Sn2HgAu9 (100) (space group C2, no. 5), 4.4 Å slab | r2SCAN (remark: doubtful: it includes the strain energy of another functional's geometry) | surface energy γ: 0.7 J/m^2
cubic germanium(II) telluride (100), 6.0 Å slab | r2SCAN (remark: doubtful: it includes the strain energy of another functional's geometry) | surface energy γ: 0.1 J/m^2